First-principles data

G0W0 from HSE06 with spin-orbit coupling gives Ga4SnSb2Te (space group I-42m) a signed inversion gap at the G0W0 level (negative when bands are inverted) of 0.69 eV and a classification margin from one-shot GW of 0.69 eV.
G0W0 from HSE06 with spin-orbit coupling predicts that rocksalt YAs has a signed inversion gap at the G0W0 level (negative when bands are inverted) of 0.89 eV and a classification margin from one-shot GW of 0.89 eV.
G0W0 from HSE06 with spin-orbit coupling gives As1 Na1 Sr1 (space group P-62m) a signed inversion gap at the G0W0 level (negative when bands are inverted) of 1.98 eV.
G0W0 from HSE06 with spin-orbit coupling predicts that Ge3 Te4 (space group P-3m1) has a signed inversion gap at the G0W0 level (negative when bands are inverted) of 0.00 eV and a classification margin from one-shot GW of 0.00 eV.
G0W0 from HSE06 with spin-orbit coupling gives trigonal Ge4Sb2Te7 a signed inversion gap at the G0W0 level (negative when bands are inverted) of 0.33 eV and a classification margin from one-shot GW of 0.33 eV.
G0W0 from HSE06 with spin-orbit coupling gives As1 In1 Te3 (space group P21/m) a signed inversion gap at the G0W0 level (negative when bands are inverted) of 0.59 eV and a classification margin from one-shot GW of 0.59 eV.
G0W0 from HSE06 with spin-orbit coupling gives half-Heusler HfIrBi a signed inversion gap at the G0W0 level (negative when bands are inverted) of 0.03 eV and a classification margin from one-shot GW of 0.03 eV.
G0W0 from HSE06 with spin-orbit coupling gives As2 Ca1 In2 (space group P63/mmc) a signed inversion gap at the G0W0 level (negative when bands are inverted) of 0.75 eV and a classification margin from one-shot GW of 0.75 eV.
G0W0 from HSE06 with spin-orbit coupling gives PbS3 (space group P21/m) a signed inversion gap at the G0W0 level (negative when bands are inverted) of 1.06 eV and a classification margin from one-shot GW of 1.06 eV.
G0W0 from HSE06 with spin-orbit coupling predicts that Na2TlBi (space group Pmmn) has a signed inversion gap at the G0W0 level (negative when bands are inverted) of 1.18 eV and a classification margin from one-shot GW of 1.18 eV.
G0W0 from HSE06 with spin-orbit coupling gives β-BaZn2As2 (space group I4/mmm) a signed inversion gap at the G0W0 level (negative when bands are inverted) of 0.99 eV and a classification margin from one-shot GW of 0.99 eV.
G0W0 from HSE06 with spin-orbit coupling predicts that Se4 Ta1 Tl3 (space group I-43m) has a signed inversion gap at the G0W0 level (negative when bands are inverted) of 2.89 eV and a classification margin from one-shot GW of 2.89 eV.
G0W0 from HSE06 with spin-orbit coupling gives Sn2 Sr1 Zn1 (space group Cmcm) a signed inversion gap at the G0W0 level (negative when bands are inverted) of -1.69 eV and a classification margin from one-shot GW of 0.45 eV.
G0W0 from HSE06 with spin-orbit coupling predicts that Ag1 Al1 Hg2 Te4 (space group I-42m) has a signed inversion gap at the G0W0 level (negative when bands are inverted) of 0.94 eV and a classification margin from one-shot GW of 0.94 eV.
G0W0 from HSE06 with spin-orbit coupling predicts that Ir1 Sn1 Te1 (space group P21/c) has a signed inversion gap at the G0W0 level (negative when bands are inverted) of 1.22 eV and a classification margin from one-shot GW of 1.22 eV.
G0W0 from HSE06 with spin-orbit coupling predicts that chalcopyrite ZnSnAs2 (space group I-42d) has a signed inversion gap at the G0W0 level (negative when bands are inverted) of 0.78 eV and a classification margin from one-shot GW of 0.78 eV.
G0W0 from HSE06 with spin-orbit coupling gives Bi1 Ir1 Zr1 (space group F-43m) a signed inversion gap at the G0W0 level (negative when bands are inverted) of 0.82 eV and a classification margin from one-shot GW of 0.82 eV.
G0W0 from HSE06 with spin-orbit coupling predicts that Ba5 Bi2 O2 (space group P4/mmm) has a signed inversion gap at the G0W0 level (negative when bands are inverted) of 0.65 eV and a classification margin from one-shot GW of 0.65 eV.
G0W0 from HSE06 with spin-orbit coupling gives As2 K1 (space group C2/m) a signed inversion gap at the G0W0 level (negative when bands are inverted) of 1.52 eV and a classification margin from one-shot GW of 1.52 eV.
G0W0 from HSE06 with spin-orbit coupling predicts that Mg2Ga2Te5 (space group P-3m1) has a signed inversion gap at the G0W0 level (negative when bands are inverted) of 0.90 eV and a classification margin from one-shot GW of 0.90 eV.
G0W0 from HSE06 with spin-orbit coupling predicts that Bi2 S2 Se1 (space group R-3m) has a signed inversion gap at the G0W0 level (negative when bands are inverted) of 0.71 eV and a classification margin from one-shot GW of 0.71 eV.
G0W0 from HSE06 with spin-orbit coupling gives Bi1 In1 O2 (space group P63/mmc) a signed inversion gap at the G0W0 level (negative when bands are inverted) of 0.59 eV and a classification margin from one-shot GW of 0.59 eV.